formula	space group	case	functional	refractive index n at 589 nm with electron-hole interaction	experimental value
MgAl2O4 spinel	Fd-3m	+1.6% uniaxial strain along [110]	HSE06+BSE	1.779	unstrained MgAl2O4 (spinel, Fd-3m): refractive index = 1.719 (at 589 nm, artificial)